O3-NaScO2 was studied in DD-r2SCANH, where its theoretical E_gap equals 7.3 eV.

the cobalt ruthenium silicide CoRu4Si (P4/mmm, #123) was studied in r²SCAN, where its elastic shear modulus equals 142 GPa and its Young's modulus E equals 365 GPa.

Within r2SCAN+rVV10, ordered Mg0.75Cd0.25Se (Pmn21, #31) is found to have a ρ_calc of 3.91 g/cm³, an E_compound − E_competing phases of 15 meV per atom and a cohesive energy of the solid of 3.47 eV per atom.

The (321) surface of Nb5GaSb2 (I4/mcm) was studied in r²SCAN, where its specific surface energy equals 1.8 J m⁻².

Within r²SCAN, the (102) face of lanthanum cobalt antimonide La2CoSb4 (P-4m2, #115) is found to have a specific surface energy of 0.8 J m⁻².

Within r²SCAN, the (150) face of Li-Sr-Tl compound LiSrTl4 (Cmcm, #63) is found to have a specific surface energy of 0.5 J m⁻².

Within r2SCAN+U, SrLaFeSnO6 (P21, #4) (remark: without LO-TO splitting) is found to have an ω_max(Γ) of 709 cm⁻¹.

Within r2SCAN+rVV10, the magnesium cadmium selenide Mg2CdSe3 (Cmc21, #36) is found to have an incompressibility of 52 GPa.

Within DD-r2SCANH with spin-orbit coupling, cobaltite (cobalt sulfarsenide) is found to have an energy by which the lowest direct gap exceeds the band gap with the DD-r2SCANH functional of 0.36 eV.

Within GGA-PBEsol, the Pt-Cu-Ga compound PtCuGa4 (P4/mmm, #123) is found to have an average volume per atom of 17 Å³/atom.

Laves phase CsBi2 (Fd-3m, #227) was studied in r2SCAN+rVV10, where its formation energy from the elements equals -0.4 eV per atom.

The (01-12) surface of Ba3SrZn2W2O12 (R3m) was studied in r²SCAN, where its specific surface energy equals 1.0 J m⁻².

CsGaSe3 (P21/c) was studied in AMSET without the carriers' screening of phonons (r2SCAN's bands fitted to HSE06's, with spin-orbit coupling), where its hole mobility at 900 K (AMSET) equals 0.0 cm² V⁻¹ s⁻¹, its peak thermoelectric power factor (PF) for holes calculated with AMSET at 900 K equals 0.8 μW/(cm K²), its AMSET thermopower at 900 K for 10¹⁹ cm⁻³ hole doping equals 515 μV/K, its maximum p-type thermoelectric figure of merit at 900 K (assumed κ_L) equals 0.07, its hole drift mobility along the second-best axis at T = 900 K from AMSET equals 0.0 cm² V⁻¹ s⁻¹ and its Fröhlich scattering rate for holes in the pristine material at 900 K equals 1340.9 per ps.

Within a learned potential, harmonic, on a structure that the potential relaxed and DFT didn't, the Sr-Mg-Zn compound SrMg2Zn3 (P6/mmm, #191) is found to have a MLIP-predicted lowest ω_opt(Γ) (< 0 if imaginary) of 49 cm⁻¹, an ω_max(Γ) (MLIP, no LO-TO splitting) of 271 cm⁻¹, a lowest vibrational wavenumber among modes that double the unit cell (machine-learned force field, negative when imaginary) of 42 cm⁻¹, a largest imaginary phonon frequency from a machine-learning potential (given as negative, 0 if none) of 0 cm⁻¹, an upper limit of the phonon spectrum predicted by an ML potential of 271 cm⁻¹ and a first moment of the normalised phonon DOS from a machine-learned potential of 134 cm⁻¹.

double perovskite LiSr2ReO6 (I4/m, #87) was studied in r2SCAN+rVV10, where its theoretical E_gap equals 2.3 eV.

Within r²SCAN, the (010) face of Ti-Os compound Ti5Os (Cmmm, #65) is found to have a specific surface energy of 2.3 J m⁻².